{"formula": "YCuOSe", "sg": "P4/nmm", "xc": "SevenNet-l3i5 (machine-learned potential)", "C44 [GPa]": 12.12, "ν_H": 0.366, "longitudinal sound speed in the polycrystalline material [km/s]": 4.420, "polycrystalline transverse sound velocity [km/s]": 2.032, "θ_D from the mean sound velocity [K]": 266.9}
{"formula": "titanium nickel germanide TiNiGe", "sg": "P-62m", "xc": "MACE-MPA-0 (machine-learned potential)", "C44 [GPa]": 105.8, "ν_H": 0.295, "longitudinal sound speed in the polycrystalline material [km/s]": 6.049, "polycrystalline transverse sound velocity [km/s]": 3.259, "θ_D from the mean sound velocity [K]": 449.7}
{"formula": "lithium barium bismuth phosphide Li2BaBiP", "sg": "I4mm", "xc": "PET-MAD-S 1.6 (machine-learned potential)", "C44 [GPa]": 34.15, "ν_H": 0.168, "longitudinal sound speed in the polycrystalline material [km/s]": 3.804, "polycrystalline transverse sound velocity [km/s]": 2.403, "θ_D from the mean sound velocity [K]": 271.4}
{"formula": "intermetallic Mg3Sc4Hf", "sg": "P4/mmm", "xc": "PET-OMat-S (machine-learned potential)", "C44 [GPa]": 47.38, "ν_H": 0.267, "longitudinal sound speed in the polycrystalline material [km/s]": 4.886, "polycrystalline transverse sound velocity [km/s]": 2.755, "θ_D from the mean sound velocity [K]": 318.4}
{"formula": "tantalum tungsten molybdenum nitride TaWMo2N4", "sg": "P-3m1", "xc": "SevenNet-0 (machine-learned potential)", "C44 [GPa]": 85.87, "ν_H": 0.363, "longitudinal sound speed in the polycrystalline material [km/s]": 6.543, "polycrystalline transverse sound velocity [km/s]": 3.036, "θ_D from the mean sound velocity [K]": 465.1}
{"formula": "intermetallic HfPtZn", "sg": "P-62m", "xc": "PET-OMat-S (machine-learned potential)", "C44 [GPa]": 69.26, "frequency of the highest optical mode at Γ in the computed cell [cm-1]": 202.9, "ν_H": 0.336, "longitudinal sound speed in the polycrystalline material [km/s]": 4.016, "polycrystalline transverse sound velocity [km/s]": 1.995, "θ_D from the mean sound velocity [K]": 257.7}
{"formula": "InGa3As2Sb2", "sg": "R3m", "xc": "DFT-PBEsol", "C44 [GPa]": 26.01, "ν_H": 0.265, "empirical-model Hv [GPa]": 4.557, "longitudinal sound speed in the polycrystalline material [km/s]": 4.138, "polycrystalline transverse sound velocity [km/s]": 2.339, "θ_D from the mean sound velocity [K]": 258.2}
{"formula": "intermetallic ScPtAg", "sg": "I4mm", "xc": "PET-OMat-S (machine-learned potential)", "C44 [GPa]": 49.09, "ν_H": 0.350}
{"formula": "Zn2AsBr", "sg": "P-4m2", "xc": "PET-OMAD-S (machine-learned potential)", "C44 [GPa]": 18.75, "ν_H": 0.319, "longitudinal sound speed in the polycrystalline material [km/s]": 3.697, "polycrystalline transverse sound velocity [km/s]": 1.905, "θ_D from the mean sound velocity [K]": 219.2}
{"formula": "GeSi4C4Sn", "sg": "I-4", "xc": "DFT-PBEsol", "C44 [GPa]": 157.9, "ν_H": 0.200, "empirical-model Hv [GPa]": 18.44, "longitudinal sound speed in the polycrystalline material [km/s]": 8.530, "polycrystalline transverse sound velocity [km/s]": 5.226, "θ_D from the mean sound velocity [K]": 729.4}
{"formula": "Na2AgPO4", "sg": "I-42m", "xc": "PET-MAD-S 1.6 (machine-learned potential)", "C44 [GPa]": 26.18, "ν_H": 0.356, "longitudinal sound speed in the polycrystalline material [km/s]": 5.085, "polycrystalline transverse sound velocity [km/s]": 2.406, "θ_D from the mean sound velocity [K]": 337.6}
{"formula": "intermetallic Mg3Rh3In", "sg": "R-3m", "xc": "PET-OMat-S (machine-learned potential)", "C44 [GPa]": 50.33, "ν_H": 0.271, "longitudinal sound speed in the polycrystalline material [km/s]": 5.099, "polycrystalline transverse sound velocity [km/s]": 2.857, "θ_D from the mean sound velocity [K]": 363.8}
{"formula": "intermetallic Sc4PtAg3", "sg": "P4/mmm", "xc": "PET-OMat-S (machine-learned potential)", "C44 [GPa]": 43.21, "ν_H": 0.357, "longitudinal sound speed in the polycrystalline material [km/s]": 4.093, "polycrystalline transverse sound velocity [km/s]": 1.928, "θ_D from the mean sound velocity [K]": 239.0}
{"formula": "intermetallic MgPd2Ag", "sg": "Fm-3m", "xc": "DFT-PBEsol", "C44 [GPa]": 78.19, "Drude plasma energy ħω_p averaged over directions [eV]": 5.701, "direction-averaged ρλ [10⁻¹⁶ Ω m²]": 16.05, "ν_H": 0.399}
{"formula": "intermetallic MgScRh", "sg": "I4mm", "xc": "optPBE-vdW", "C44 [GPa]": 51.34, "Drude plasma energy ħω_p averaged over directions [eV]": 2.059, "basal-plane Drude plasma energy ħω_p [eV]": 1.849, "direction-averaged ρλ [10⁻¹⁶ Ω m²]": 40.85, "bulk resistivity × MFP, basal plane [10⁻¹⁶ Ω m²]": 47.13, "ν_H": 0.291}
{"formula": "intermetallic Li2MgZnBi2", "sg": "P-4m2", "xc": "PET-OMat-S (machine-learned potential)", "C44 [GPa]": 22.84, "ν_H": 0.236, "longitudinal sound speed in the polycrystalline material [km/s]": 3.208, "polycrystalline transverse sound velocity [km/s]": 1.886, "θ_D from the mean sound velocity [K]": 211.6}
{"formula": "barium magnesium telluride BaMg3Te4", "sg": "P63/mmc", "xc": "SevenNet-0 (machine-learned potential)", "C44 [GPa]": 20.12, "ν_H": 0.300, "longitudinal sound speed in the polycrystalline material [km/s]": 3.702, "polycrystalline transverse sound velocity [km/s]": 1.978, "θ_D from the mean sound velocity [K]": 210.7}
{"formula": "CoPt4", "sg": "I4/m", "xc": "MACE-MPA-0 (machine-learned potential)", "C44 [GPa]": 113.2, "ν_H": 0.351, "longitudinal sound speed in the polycrystalline material [km/s]": 4.423, "polycrystalline transverse sound velocity [km/s]": 2.118, "θ_D from the mean sound velocity [K]": 288.2}
{"formula": "lithium copper indium selenide LiCuIn2Se4", "sg": "I-42m", "xc": "PBE0-1/3", "C44 [GPa]": 27.02, "frequency of the highest optical mode at Γ in the computed cell [cm-1]": 354.9, "ν_H": 0.311, "longitudinal sound speed in the polycrystalline material [km/s]": 3.826, "polycrystalline transverse sound velocity [km/s]": 2.003, "θ_D from the mean sound velocity [K]": 227.5}
{"formula": "intermetallic Au2LiZn4", "sg": "R-3m", "xc": "PET-MAD-S 1.6 (machine-learned potential)", "C44 [GPa]": 3.38, "ν_H": 0.412, "longitudinal sound speed in the polycrystalline material [km/s]": 2.861, "polycrystalline transverse sound velocity [km/s]": 1.104, "θ_D from the mean sound velocity [K]": 147.6}
{"formula": "zirconium niobium tantalum sulfide ZrNb2TaS8", "sg": "P3m1", "xc": "rVV10", "C44 [GPa]": 4.44, "ν_H": 0.321}
{"formula": "SrPbCu2As2", "sg": "P-3m1", "xc": "PET-OMat-S (machine-learned potential)", "C44 [GPa]": 30.27, "ν_H": 0.267, "longitudinal sound speed in the polycrystalline material [km/s]": 3.852, "polycrystalline transverse sound velocity [km/s]": 2.171, "θ_D from the mean sound velocity [K]": 255.4}
{"formula": "Ba3TiSn2O9", "sg": "P-3m1", "xc": "rigid-ion Morse (force field)", "C44 [GPa]": 81.48, "ν_H": 0.260, "longitudinal sound speed in the polycrystalline material [km/s]": 6.354, "polycrystalline transverse sound velocity [km/s]": 3.617, "θ_D from the mean sound velocity [K]": 501.4}
{"formula": "ZrVP", "sg": "I4/mmm", "xc": "SevenNet-l3i5 (machine-learned potential)", "C44 [GPa]": 75.80, "ν_H": 0.324}